Computed values

Crystal; Space group; Functional; Result
Zr-Rh-Al compound Zr6Rh7Al16; Fm-3m, cubic; r²SCAN; elastic constant (C44) 99.9 GPa
Fe-Rh-Ir compound Fe6RhIr; P4/mmm, tetragonal; r²SCAN; "elastic constant (C11) 346 GPa; elastic constant (C12) 124 GPa; elastic constant (C13) 166 GPa; elastic constant (C33) 305 GPa; elastic constant (C44) 111 GPa; elastic constant (C66) 67.5 GPa"
Sc5IrAu4; P4/mmm; r²SCAN; "elastic constant (C11) 151 GPa; elastic constant (C12) 118 GPa; elastic constant (C13) 108 GPa; elastic constant (C33) 166 GPa; elastic constant (C44) 58.1 GPa; elastic constant (C66) 52.7 GPa"
NaCaVO4 (sodium calcium vanadium oxide); Cmcm, orthorhombic; r²SCAN; "elastic constant (C44) 38.1 GPa; elastic constant (C55) 44.3 GPa; elastic constant (C66) 19.4 GPa"
Be3(AsO4)2·2H2O; C2/c, monoclinic; r²SCAN; elastic constant (C46) -1.6 GPa
RbCrCl3 (rubidium chromium chloride); C2/c, monoclinic; r2SCAN+U+rVV10; "elastic constant (C44) 2.7 GPa; elastic constant (C55) 7.1 GPa; elastic constant (C66) 11.2 GPa; elastic constant (C15) -1.2 GPa; elastic constant (C25) 1.2 GPa; elastic constant (C35) 6.9 GPa"
ordered CaTe0.75Se0.25; Cmmm, orthorhombic; r2SCAN+rVV10; "elastic constant (C11) 81.3 GPa; elastic constant (C12) 15.3 GPa; elastic constant (C13) 35.6 GPa; elastic constant (C22) 102 GPa; elastic constant (C23) 15.6 GPa; elastic constant (C33) 80.7 GPa"
H1 In1 S2; Pmn21, orthorhombic; r²SCAN; "elastic constant (C44) 45.3 GPa; elastic constant (C55) 21.8 GPa; elastic constant (C66) 12.4 GPa"